DFT results

A neutral H interstitial in ScGe2SbTe5 (space group P3m1) (36-atom cell, from the pure elements) was studied in rev-vdW-DF2, where its energy of formation equals 1.17 eV. A neutral Si vacancy (site 9 of 9) in GeSi9 (space group Cm) (30-atom cell, Si-rich) was studied in DFT-r2SCAN, where its energy of formation equals 3.93 eV. A neutral single vacancy (Vac(Si)) (site 3 of 3) in open-framework Si (Si24) (60-atom cell, from the pure elements) was studied in SCC-DFTB (tight binding), where its energy of formation equals 3.89 eV. A neutral Si vacancy (next to 4 Nb and 2 Pt) in NbPt2Si3 (space group Pmc21) (24-atom cell, from the pure elements) was studied in PET-OMat-S (machine-learned potential), where its energy of formation equals 2.40 eV. Within MACE-MPA-0 (machine-learned potential), a neutral Bi vacancy defect (Vac(Bi)) in cubic Na3Bi (32-atom cell, Bi-rich) is found to have an energy of formation of 1.94 eV. Within DFT-PBEsol, a neutral O vacancy defect (Vac(O)) in SbFeO3 (space group R3m) (30-atom cell, from the pure elements) (remark: doubtful) is found to have an energy of formation of 3.23 eV. A neutral Li vacancy defect (Vac(Li)) in LiNiAl2 (space group Fm-3m) (32-atom cell, from the pure elements) was studied in DFT-PBE, where its energy of formation equals 0.34 eV. A neutral O vacancy defect (Vac(O)) (next to 1 Hf and 2 Sn) in HfSnO4 (space group Cmmm) (under +3% of biaxial strain in the (001) plane ({001} on the underlying tetragonal axes), 24-atom cell, from the pure elements) was studied in DFT-PBE (remark: doubtful: it includes the strain energy of another functional's geometry), where its energy of formation equals 3.69 eV. Within PET-OMat-S (machine-learned potential), a neutral Pd self-interstitial (Pd(i)) in PtPdTe2Se2 (space group P3m1) (36-atom cell, from the pure elements) is found to have an energy of formation of 0.06 eV. Within DFT-r2SCAN, a neutral N vacancy (site 3 of 4) in Ge2SiN4 (space group P21/m) (28-atom cell, from the pure elements) is found to have an energy of formation of 3.13 eV. A neutral Ca vacancy defect (Vac(Ca)) in CaPd3O4 (space group Pm-3n) (32-atom cell, from the pure elements) was studied in DFT-PBEsol, where its energy of formation equals 6.34 eV. Within DFT-PBEsol, a neutral Cs self-interstitial (Cs(i)) in CsInMoWO8 (space group P3m1) (36-atom cell, from the pure elements) (remark: doubtful: it includes the strain energy of another functional's geometry) is found to have an energy of formation of -1.51 eV. Within RPBE, a neutral O self-interstitial (O(i)) in BaTiO3 (space group Amm2) (under +2.4% of biaxial strain in the (001) plane, 30-atom cell, from the pure elements) (remark: doubtful: it includes the strain energy of another functional's geometry) is found to have an energy of formation of 2.86 eV. Within SevenNet-l3i5 (machine-learned potential), a neutral Cu antisite on the Al site (Cu(Al)) (site 2 of 4) in CuAl7 (space group C2/m) (32-atom cell, Al-rich) is found to have an energy of formation of -0.20 eV. A neutral Te-on-Ge antisite in Sc2Ge2Te5 (space group P-3m1) (36-atom cell, from the pure elements) was studied in rev-vdW-DF2, where its energy of formation equals 1.75 eV. A neutral Zn vacancy defect (Vac(Zn)) (site 4 of 7) in MgZn7O8 (space group P3m1) (48-atom cell, from the pure elements) was studied in DFT-PBE, where its energy of formation equals 5.27 eV. Within MACE-MPA-0 (machine-learned potential), a neutral O vacancy (site 2 of 4) in Hf4Ti2SiGeO16 (space group P-4m2) (24-atom cell, from the pure elements) is found to have an energy of formation of 6.17 eV. A neutral Sn-on-Ge antisite in Cd2SnGeO6 (space group R3) (40-atom cell, from the pure elements) was studied in DFT-PBE, where its energy of formation equals 0.07 eV. Within DFT-PBE, a neutral O vacancy defect (Vac(O)) (site 3 of 4) in HfZrO4 (space group Pmmn) (48-atom cell, from the pure elements) is found to have an energy of formation of 5.97 eV. Within rev-vdW-DF2, a neutral Pt-on-Sn antisite in SnPtTe4 (space group P2/m) (24-atom cell, from the pure elements) is found to have an energy of formation of -0.54 eV. A neutral W antisite on the Ta site (W(Ta)) in TaWN2 (space group Pmm2) (32-atom cell, from the pure elements) was studied in PET-OMat-S (machine-learned potential), where its energy of formation equals 2.05 eV. Within PET-OMat-S+D3(BJ) (machine-learned potential), a neutral Mg vacancy in a sheet of CaMg2I6 (27-atom cell, from the pure elements) is found to have an energy of formation of 4.62 eV. Neutral interstitial H (H(i)) in Al (27-atom cell, from the pure elements) was studied in DFT-PBE, where its energy of formation equals 0.83 eV. Within DFT-PBEsol, a neutral Y vacancy defect (Vac(Y)) in La4Y2O9 (space group P-1) (30-atom cell, from the pure elements) is found to have an energy of formation of 12.36 eV. Within PET-MAD-S 1.6 (machine-learned potential), a neutral In-on-Ca antisite (12-fold site) in CaIn (space group I4/mmm) (32-atom cell, In-rich) is found to have an energy of formation of -0.01 eV. Within DFT-PBE, neutral interstitial N (N(i)) in Ti3TaAl8 (space group Cm) (24-atom cell, from the pure elements) (remark: doubtful: it includes the strain energy of another functional's geometry) is found to have an energy of formation of -0.93 eV. A neutral Te vacancy defect (Vac(Te)) (site 1 of 6) in a sheet of BiSb3Te6 (20-atom cell, from the pure elements) was studied in DFT-PBEsol, where its energy of formation equals 1.21 eV. Within vdW-DF, neutral interstitial H (H(i)) in Ta2TiC3 (space group Immm) (30-atom cell, from the pure elements) (remark: doubtful: it includes the strain energy of another functional's geometry) is found to have an energy of formation of 2.16 eV. Within DFT-PBE, a neutral S vacancy defect (Vac(S)) (next to 3 Cr) in WCrS4 (space group P-6m2) (24-atom cell, from the pure elements) (remark: doubtful: it includes the strain energy of another functional's geometry) is found to have an energy of formation of 1.96 eV. A neutral Ga antisite on the As site (Ga(As)) in GaAs (32-atom cell, Ga-rich) was studied in MACE-MPA-0+D3(BJ) (machine-learned potential), where its energy of formation equals 0.72 eV. Within DFT (LDA), a neutral N vacancy defect (Vac(N)) (next to 1 In, 3 Sc and 2 Y) in Y2Sc2InN5 (space group C2/m) (30-atom cell, from the pure elements) (remark: doubtful: it includes the strain energy of another functional's geometry) is found to have an energy of formation of 3.75 eV. Within PBE+D3(BJ), a neutral W vacancy defect (Vac(W)) in WTaSe3Te (space group P3m1) (24-atom cell, from the pure elements) is found to have an energy of formation of 4.49 eV.